formula	symmetry	case	method	remark	result	measured
BaSm$_{2}$CoO$_{5}$	Immm	-	r2SCAN+U	-	bulk modulus 136 GPa	-
Ba$_{8}$IrO$_{2}$ (110) surface	C2/m	-	r2SCAN+rVV10	-	surface energy 0.30 J/m²	-
Y$_{2}$SiTe	I4$_{1}$/amd	-	r2SCAN+rVV10	-	shear modulus 43 GPa; Young's modulus 106 GPa	-
Ca$_{2}$TiIrO$_{6}$	P2$_{1}$/c	-	r2SCAN	-	density 6.13 g/cm³; energy above competing phases 17 meV/atom; cohesive energy 5.96 eV/atom	-
BaPd$_{2}$Bi$_{2}$	P2$_{1}$/m	interstitial H	r2SCAN	-	binding energy of one added H atom -0.25 eV; volume that one added H atom takes up 4.3 Å³; change of the cell's net moment with one H atom added 0.00 μB	-
Ni$_{2}$Mn$_{3}$O$_{8}$	C2/m	-	r2SCAN+U, Reuss's bound at 300 K	-	Reuss bulk modulus at 300 K by r2SCAN+U 141.8 GPa	-
NiAs-type manganese monoantimonide	P6$_{3}$/mmc	-	r2SCAN+rVV10	-	magnetic moment 1.83 μB per atom	saturation moment per atom 1.75 μB (0 K)
CoCu3Ga6	P3m1	(10-12) surface	r2SCAN	on the first side of (10−12), N next to Co and Ga, H to Co	energy of NH3's fragments side by side in r2SCAN -0.78 eV	-
BaSrO2	R-3m	interstitial F	r2SCAN	-	volume that one added F atom takes up 16.0 Å³; change of the cell's net moment with one F atom added 1 μB	-
LuFe$_{2}$Co	R$\bar{3}$m	-	r2SCAN	-	magnetic moment 1.49 μB per atom	-
Bi$_{5}$TiNbWO$_{15}$	C2	-	r2SCAN	-	magnetic moment 0.00 μB per atom	-
La$_{3}$InO$_{6}$	R$\bar{3}$	-	r2SCAN	-	volume 16.9 Å³ per atom	-